At the HSE12 level, BiIrTe(001) in P213 (9.8 Å thick film) shows a calculated direct band gap of 0.834 eV.

According to DFT (PBEsol), Ge2NiPd2V(001) in P21/m (14.4 Å thick film) has an electron work function of 4.42 eV.

According to DFT (PBEsol), a neutral Au antisite on the Pd site (site 1 of 3) in AuIn6Pd5 in P2/m (24 atoms per supercell, pure elements as reference) has an E_form of 0.91 eV.

According to DFT (r2SCAN), the (100) surface of Sc5Al3 in I4/mmm (6.5 Å film) has a calculated band-gap energy of 0.00 eV.